Simulation summary

Pr2Co2Al (Immm) was studied in r2SCAN, where its DOS at EF equals 0.57 per eV per atom.
Yb4Os6O19 (I23) was studied in r2SCAN, where its DOS at EF equals 0.83 per eV per atom.
Within r2SCAN, SrCuMnSe3 (strontium copper manganese selenide) (Cmcm) is found to have a DOS at EF of 0.45 per eV per atom.
Within r2SCAN, the Mg-Ni compound Mg2Ni7 (C2/m) is found to have a DOS at EF of 0.78 per eV per atom.